DFT results

DFT-LDA predicts that orthorhombic ZrO$_2$ (Pca21, No. 29) with 6.25% of its cations replaced by Sr, one (001) cation plane being filled before the adjacent one is started, and 3.12% of its O sites left vacant to balance the charge (stress-free, Zr30Sr2O62 cell, single domain, axis 1 the long one and 3 along the polarization as counted from fluorite) (remark: not checked against measurements) has a piezoelectric constant e31 of 0.11 C/m², a piezoelectric constant e32 of -2.33 C/m², a piezoelectric constant e15 of 0.05 C/m² and a piezoelectric constant e24 of 0.75 C/m².